optB88-vdW run on ordered La4As2.5P0.5 (No. 82), neutral As monovacancy (site 2 of 2), 28 atoms per supercell, pure elements as reference (remark: doubtful: it includes the strain energy of another functional's geometry) finished: defect formation enthalpy ΔH_f = 3.98 eV
r2SCAN run on Al3Ga4ZnSr2 (No. 115), neutral Al monovacancy (5-fold site), 30 atoms per supercell, pure elements as reference finished: defect formation enthalpy ΔH_f = 1.00 eV
GAM run on Sn2CdPbSe4 (No. 2), neutral Se monovacancy (next to 1 Cd, 2 Pb and 3 Sn), 32 atoms per supercell, pure elements as reference (remark: doubtful: it includes the strain energy of another functional's geometry) finished: defect formation enthalpy ΔH_f = 1.16 eV
r2SCAN+SOC run on Ga2NiPtSr (No. 129), neutral Ga monovacancy (4-fold site), 30 atoms per supercell, pure elements as reference (remark: doubtful: it includes the strain energy of another functional's geometry) finished: defect formation enthalpy ΔH_f = 1.77 eV
HSE06 run on Al2Au3NiZr2 (No. 156), neutral Zr monovacancy (next to 6 Al, 7 Au and 1 Ni), 32 atoms per supercell, pure elements as reference (remark: doubtful: it includes the strain energy of another functional's geometry) finished: defect formation enthalpy ΔH_f = 2.99 eV
HSE06 run on Mg4In2N (I41/amd), neutral Mg vacancy (11-fold site), 28-atom cell, from the pure elements (remark: doubtful: it includes the strain energy of another functional's geometry) finished: defect formation enthalpy ΔH_f = 1.40 eV
r2SCAN run on AgSbTe2 (No. 164), neutral Ag monovacancy (site 1 of 2), 36 atoms per supercell, pure elements as reference finished: defect formation enthalpy ΔH_f = 0.51 eV
PET-OMat-S (machine-learned potential) run on IrNi5 (Amm2), neutral Ni vacancy (site 3 of 5), 36-atom cell, Ni-rich finished: defect formation enthalpy ΔH_f = 1.32 eV
LDA run on ScSb5Se3Te6 (No. 1), neutral antisite Te on the Sb sublattice (site 2 of 5), 30 atoms per supercell, pure elements as reference (remark: doubtful: it includes the strain energy of another functional's geometry) finished: defect formation enthalpy ΔH_f = 0.92 eV
r2SCAN run on As2O3, neutral O monovacancy (site 1 of 3) in a sheet, 20-atom supercell, O-rich conditions finished: defect formation enthalpy ΔH_f = 3.00 eV
PBEsol+D3(BJ) run on Ga2Al2P3As (Pm), neutral Al vacancy (next to 2 As and 2 P), 32-atom cell, from the pure elements (remark: doubtful: it includes the strain energy of another functional's geometry) finished: defect formation enthalpy ΔH_f = 4.34 eV
PBEsol run on Ag4Au3Mg2 (No. 12), neutral antisite Au on the Mg sublattice, 36 atoms per supercell, pure elements as reference finished: defect formation enthalpy ΔH_f = 1.05 eV
r2SCAN+D3(BJ)-ATM run on Pd6ScSb (No. 123), neutral antisite Sb on the Sc sublattice, 32 atoms per supercell, pure elements as reference finished: defect formation enthalpy ΔH_f = 1.92 eV
r2SCAN run on Ti5Ge2Si (No. 69), neutral antisite Si on the Ge sublattice, 32 atoms per supercell, pure elements as reference finished: defect formation enthalpy ΔH_f = -0.26 eV
HSE06 run on IrRb4O4 (No. 87), neutral interstitial O, 36 atoms per supercell, pure elements as reference (remark: not the ground state; doubtful: it includes the strain energy of another functional's geometry) finished: defect formation enthalpy ΔH_f = -0.20 eV
r2SCAN run on Pu2O2S (No. 164), neutral H in an interstitial position, 30 atoms per supercell, pure elements as reference (remark: doubtful: it includes the strain energy of another functional's geometry) finished: defect formation enthalpy ΔH_f = -0.39 eV
HSE06 run on Co4CaP2 (No. 136), neutral P monovacancy, 28 atoms per supercell, pure elements as reference (remark: doubtful: it includes the strain energy of another functional's geometry) finished: defect formation enthalpy ΔH_f = -5.69 eV
MACE-MPA-0 (machine-learned potential) run on Cu3SrO4 (No. 65), neutral antisite Sr on the Cu sublattice (site 2 of 2), 32 atoms per supercell, pure elements as reference finished: defect formation enthalpy ΔH_f = -3.58 eV
r2SCAN run on Ti11Sb5 (No. 5), neutral antisite Ti on the Sb sublattice (site 2 of 2), 32-atom supercell, Sb-rich conditions finished: defect formation enthalpy ΔH_f = 2.71 eV
r2SCAN+SOC run on AuPd5As (No. 123), neutral As monovacancy, 28 atoms per supercell, pure elements as reference (remark: doubtful: it includes the strain energy of another functional's geometry) finished: defect formation enthalpy ΔH_f = 2.99 eV
PBEsol run on Ag3Pd12Rh (No. 123), neutral Pd monovacancy (site 2 of 5), 32 atoms per supercell, pure elements as reference finished: defect formation enthalpy ΔH_f = 1.35 eV
TM run on Al8N7P (Cm), neutral Al vacancy (site 2 of 8), 32-atom cell, from the pure elements (remark: doubtful: it includes the strain energy of another functional's geometry) finished: defect formation enthalpy ΔH_f = 4.11 eV
rMS-RPBEl run on In2Au3PdCa2 (No. 156), neutral Au monovacancy (next to 1 Au, 4 Ca, 3 In and 3 Pd), 32 atoms per supercell, pure elements as reference (remark: doubtful: it includes the strain energy of another functional's geometry) finished: defect formation enthalpy ΔH_f = 1.16 eV
PET-OMat-S (machine-learned potential) run on Al3Cu2Ir (No. 123), neutral Cu monovacancy, 24 atoms per supercell, pure elements as reference finished: defect formation enthalpy ΔH_f = 0.29 eV
HSE06 run on AuNaSe2 (No. 14), neutral He in an interstitial position, 32 atoms per supercell, pure elements as reference (remark: doubtful: it includes the strain energy of another functional's geometry) finished: defect formation enthalpy ΔH_f = 0.76 eV
r2SCAN+D3(BJ)-ATM run on HfZr5N6 (P-6m2), neutral Zr vacancy (site 3 of 3), 48-atom cell, from the pure elements (remark: doubtful) finished: defect formation enthalpy ΔH_f = 4.49 eV
SevenNet-l3i5 (machine-learned potential) run on Cs4TeHI (No. 107), neutral Cs monovacancy (next to 1 H), 35 atoms per supercell, pure elements as reference finished: defect formation enthalpy ΔH_f = 1.69 eV
MACE-MPA-0 (machine-learned potential) run on ordered W0.75Mo0.25 (No. 12), neutral W monovacancy (site 2 of 3), 32-atom supercell, Mo-rich conditions finished: defect formation enthalpy ΔH_f = 3.37 eV
HSE06 run on NaC2O2 (No. 14), neutral C monovacancy (site 1 of 2), 40 atoms per supercell, pure elements as reference (remark: doubtful: it includes the strain energy of another functional's geometry) finished: defect formation enthalpy ΔH_f = 0.88 eV
PBEsol run on TaTi5C4Si2 (P-3m1), neutral Ti vacancy (site 3 of 3), 48-atom cell, from the pure elements finished: defect formation enthalpy ΔH_f = 8.15 eV
r2SCAN+SOC run on Al3RhCa2 (No. 166), neutral antisite Rh on the Al sublattice, 24 atoms per supercell, pure elements as reference finished: defect formation enthalpy ΔH_f = -0.56 eV
r2SCAN run on ZnNi6Fe (No. 123), neutral Ni monovacancy (next to 2 Fe, 8 Ni and 2 Zn), 32 atoms per supercell, pure elements as reference (remark: doubtful: it includes the strain energy of another functional's geometry) finished: defect formation enthalpy ΔH_f = 1.68 eV